DFT results

r²SCAN run on Cu2HgSiS4 (I-42m) finished: heat of formation = -0.51 eV atom⁻¹